DFT results

LDA gives boron orthophosphate [C2, #5] (remark: doubtful: it includes the strain energy of another functional's geometry) an energy relative to the P3121 order of 241.6 meV/atom.